We ran PBEsol ΔSCF on r2SCAN+rVV10 geometries on a surface Mo atom (bonded to 2 O and 10 Mo, and to C of the adsorbate; 1.1 Å below the adsorbate-free surface's top heavy atom; one of 2 alike) beside intact adsorbed tricarbonyl(2,3-dimethylbutadiene)ruthenium on Mo(110) slab with a p(2×1) array of O adatoms in threefold-coordinated hollows (½ monolayer) (adsorbate coverage of 0.89 per nm²) (remark: its lab check passed, but had no case like this; at best metastable, as a reacted form is lower) and found that its core-level Mo 3d5/2 binding energy (from the Fermi level, calibrated to one measured line) is 228.13 eV and its core-level Mo 3d5/2 binding-energy shift (relative to the substrate's own line) is 0.23 eV.
We ran HSE06 ΔSCF on r2SCAN+rVV10 geometries on a Mo atom (in C12H31MoN4; bonded to 4 N, and to O of the surface) of the adsorbed product of the step O-H* + Mo(NtBu)2(NMe2)2 → O-Mo(NtBu)(NHtBu)(NMe2)2* on silanol-terminated SiO2 (α-cristobalite, (101) face) with 4.9 single ≡Si–OH sites per nm² (adsorbate coverage of 0.61 per nm²) (remark: its lab check passed, but had no case like this; its calibration, in a metal, may not carry over; the product may have lower forms; functionals disagree widely; less sure for a transition metal in a compound) and found that its core-level Mo 3d5/2 binding energy (from the vacuum level of the adsorbate-free surface, calibrated to one measured line) is 237.02 eV.
When a Mo atom (bonded to 13 Mo at 2.55 to 3.23 Å; 2.2 Å into the electrode from the electrode's outer plane) in a stack of monoclinic HfO2(010) film with Mo(110) top and bottom electrodes and 5.6 × 10¹⁴ cm⁻² of extra oxygen is calculated with r2SCAN ΔSCF (remark: atoms' shifts narrowly missed their lab check; one small model of the interface), the core-level Mo 3d5/2 binding energy (from the Fermi level, calibrated to one measured line) is 228.08 eV and the core-level Mo 3d binding-energy shift (relative to the mean line inside the electrode) is -0.06 eV.